* S_O near the a-Al2O3/monolayer MoS2 interface, layer: amorphous Al2O3, distance from interface 1: 1.0 Å, bonded atoms: 3 Al: HSE06+D3(BJ) (remark: one site in one model; a metastable level; includes a wider rearrangement of the stack; not converged with the cell's size; this method missed its lab check; includes rebonding) ΔQ (+2/+1) 3.9 amu^½ Å